Hf2Nb3Ge4 (Pnma) | r2SCAN meta-GGA | Hf-5d N(EF) per eV per Hf atom 0.46 | Nb-4d N(EF) per eV per Nb atom 0.69 | Ge-4s N(EF) per eV per Ge atom 0.008 | Ge-4p N(EF) per eV per Ge atom 0.11
FeCuZn₄ (C2/m, no. 12) | r2SCAN meta-GGA | Fe-3d N(EF) per eV per Fe atom 0.74 | Cu-3d N(EF) per eV per Cu atom 0.057 | Zn-3d N(EF) per eV per Zn atom 0.008